wurtzite AlN (P6<sub>3</sub>mc, hexagonal), (10-10)-oriented surface, 16.2 Å film; GGA-PBEsol; IP: 5.72 eV [measured: AlN (P63mc): ionisation energy 9.5 eV (air-exposed epitaxial film, unchanged after sputter and anneal, synchrotron ARUPS)]
ZrSnGeSiO<sub>8</sub> (Pm, monoclinic), N<sub>O</sub> (next to 2 Ge and 1 Sn), 12.5% N; r²SCAN (remark: doubtful); maximum local spin moment: 0.627 μ_B
wurtzite MgO (P63mc), (10-10) surface, 11.4 Å film; GGA-PBEsol; γ<sub>surf</sub>: 1.41 J/m² [measured: MgO (Fm-3m): surface energy 1.2 J/m² (298 K)]
titanium tantalum silicide TiTaSi<sub>4</sub> (Amm2, orthorhombic); GGA-PBE; near-Fermi-level density of states (DOS, window half-width ≈ 0.2 eV): 0.429 states/eV per atom
magnesium cadmium selenide MgCdSe<sub>2</sub> (I-42d, tetragonal); RPBE; calculated minimum vertical band gap: 1.797 eV
cubic Na<sub>3</sub>SbSe<sub>4</sub>, (001)-oriented surface, 14.8 Å film; GGA-PBEsol; average nearest-neighbor distance: 2.692 Å; z<sub>max</sub> − z<sub>min</sub> of the slab's atomic positions: 14.03 Å; smallest interatomic separation: 2.483 Å
Ta<sub>2</sub>Mo<sub>2</sub>CN (I-4m2, tetragonal), (100)-oriented surface, 4.3 Å film; GGA-PBE (remark: doubtful: it includes the strain energy of another functional's geometry); γ<sub>surf</sub>: 2.13 J/m²
magnesium iodide MgI<sub>2</sub>, 2D sheet; HSE06+D3(BJ); IP: 7.14 eV
MoSTe (P3m1, trigonal), 2D sheet, 2 layers; LDA (remark: doubtful); IP: 6.09 eV
Y3Sc2InN6, (010) film, about 7 Å thick ({110} on the underlying tetragonal axes); AM05; conduction band minimum below the vacuum level: 2.33 eV
W<sub>2</sub>SeTe<sub>3</sub> (P3m1, trigonal), Cl<sub>Te</sub> (site 2 of 3), 8.33% Cl; LDA+SOC; calculated E<sub>LUMO</sub> − E<sub>HOMO</sub>: 0.000 eV
rock-salt TiN, (001)-oriented surface, 17.0 Å film; AM05; E<sub>vac</sub> − E<sub>F</sub>: 2.84 eV [measured: TiN (Fm-3m): work function 4.6 eV]
Y<sub>2</sub>Re<sub>4</sub>SiGeC<sub>2</sub> (Amm2, orthorhombic); MACE-MPA-0 (machine-learned potential); B<sub>0</sub>: 176 GPa
SnSiO4 (Pmn21), (100) surface, 7.4 Å film; LDA; IP: 6.55 eV
Sn<sub>2</sub>Si<sub>3</sub>C<sub>4</sub>Ge (R3m, rhombohedral), (11-20)-oriented surface, 6.8 Å film; LDA; calculated E<sub>g</sub>: 0.00 eV
SnF2 (P41212), (001) surface, 10.6 Å film; r²SCAN; calculated E<sub>g</sub>: 3.55 eV
CGeSi<sub>4</sub> (Imm2, orthorhombic), (100)-oriented surface, 5.4 Å film; GGA-PBE (remark: doubtful: it includes the strain energy of another functional's geometry); γ<sub>surf</sub>: 1.15 J/m²
indium selenide InSe (Pnnm, orthorhombic), (010)-oriented surface, 16.6 Å film; MS2 (remark: doubtful: it includes the strain energy of another functional's geometry); γ<sub>surf</sub>: 0.70 J/m²
Zr<sub>2</sub>Sn<sub>2</sub>SeS<sub>7</sub>, 2D sheet; LDA (remark: doubtful: it includes the strain energy of another functional's geometry); mixing enthalpy ΔH<sub>mix</sub> with respect to ZrSnS<sub>4</sub> and ZrSnSe<sub>4</sub> in the same 2D structure: -5.281 meV per atom
RuPt<sub>4</sub> intermetallic, (001) slab, about 14 Å thick ({110} on the underlying cubic axes); GGA-PBE; E<sub>vac</sub> − E<sub>F</sub>: 4.74 eV
body-centered tetragonal In, (001)-oriented surface, 11.3 Å film; WC+SOC; calculated E<sub>g</sub>: 0.00 eV [measured: bulk In (I4/mmm): band gap 0 eV (a metal, no gap)]
SnO2 (I-42d); HSE06@PBE; calculated minimum vertical band gap: 3.786 eV [measured: SnO2 (rutile, P42/mnm): band gap 3.6 eV (direct, low temperature)]
Ge<sub>3</sub>N<sub>4</sub> (P31c, trigonal), neutral N<sub>i</sub>, 28-atom cell, Ge-rich; LDA (remark: doubtful: it includes the strain energy of another functional's geometry); E<sub>f</sub>: 4.03 eV
CdMg<sub>3</sub>S<sub>3</sub>Se (R3m, rhombohedral); r²SCAN; harmonic average of the effective mass of holes over crystal directions: 0.632 m₀